According to HSE06 with spin–orbit coupling, holes in CaAgBi [P63mc] has a Seebeck coefficient at 300 K (doping 1e+18 per cm³) of -47 μV/K, a Seebeck coefficient at 300 K (doping 1e+19 per cm³) of -43 μV/K and a Seebeck coefficient at 300 K (doping 1e+20 per cm³) of 24 μV/K. At the r2SCAN level, Mg₄CdS₅ (magnesium cadmium sulfide) [#119] (at 600 K) shows a median speed (heat carriers along the worst direction) of 2.8 km/s and a median lifetime (heat carriers along the worst direction) of 54 ps. According to r2SCAN, CaGa2As2O7 [R32] has an energy above hull of 21 meV/atom, a cohesive energy of 4.77 eV/atom and a density of 4.02 g/cm³. According to r2SCAN, L12 Fe₃Ga [#221] has a mean linear thermal expansion (100 K) of 7.1 ppm/K, a mean linear thermal expansion (200 K) of 11.3 ppm/K, a mean linear thermal expansion (300 K) of 12.6 ppm/K, a mean linear thermal expansion (400 K) of 13.2 ppm/K, a mean linear thermal expansion (500 K) of 13.5 ppm/K and a mean linear thermal expansion (700 K) of 13.9 ppm/K. According to r2SCAN+rVV10, BiInS2 [R-3m] has an energy of formation of -0.55 eV/atom. At the r2SCAN level, Zr₂RuPtSb₂ (zirconium ruthenium platinum antimonide) [#122] shows a mean on site force constant (Zr) of 190 N/m, a mean on site force constant (Ru) of 209 N/m, a mean on site force constant (Pt) of 172 N/m and a mean on site force constant (Sb) of 175 N/m. At the r2SCAN+U level, YVO3 [Pnma] shows a highest phonon frequency of 677 cm-1, a highest longitudinal phonon frequency at gamma of 665 cm-1, a mean phonon frequency of 359 cm-1, a Debye temperature of the mean phonon frequency of 688 K, a widest phonon gap of 56 cm-1 and a zero point energy of 66.7 meV/atom. According to r2SCAN+U, La2ScTiO6 [P21/c] has a rms displacement at 298 K (Ti, a) of 0.060 Å, a rms displacement at 298 K (Ti, b) of 0.064 Å, a rms displacement at 298 K (Ti, c) of 0.062 Å, a rms displacement at 298 K (O, a) of 0.082 Å, a rms displacement at 298 K (O, b) of 0.091 Å and a rms displacement at 298 K (O, c) of 0.087 Å.